[PBE0-D3(BJ)] gas-phase reaction Pb(NH2)2 → Pb(NH2) + NH2: r(Pb-N), leaving ligand, reactant geometry = 2.120 Å, overall Wiberg-Mayer bond order between the leaving ligand and the rest of the complex = 1.02, inverse compliance constant of the breaking bond = 211 N/m, atoms-in-molecules (AIM) charge on the leaving ligand in the reactant = -0.53 e, electronic dissociation energy to unrelaxed fragments = 288 kJ/mol
[PBE0-D3(BJ)] the gas-phase reaction Pb(NH2)4 → Pb(NH2)3 + NH2: r(Pb-N), leaving ligand, reactant geometry = 2.130 Å, overall Wiberg-Mayer bond order between the leaving ligand and the rest of the complex = 0.80, inverse compliance constant of the breaking bond = 210 N/m, atoms-in-molecules (AIM) charge on the leaving ligand in the reactant = -0.43 e, electronic dissociation energy to unrelaxed fragments = 236 kJ/mol
[PBE0-D3(BJ)] gas-phase reaction Pb(NMe2) → Pb + NMe2: r(Pb-N), leaving ligand, reactant geometry = 2.125 Å, overall Wiberg-Mayer bond order between the leaving ligand and the rest of the complex = 1.12, inverse compliance constant of the breaking bond = 247 N/m, atoms-in-molecules (AIM) charge on the leaving ligand in the reactant = -0.47 e, electronic dissociation energy to unrelaxed fragments = 225 kJ/mol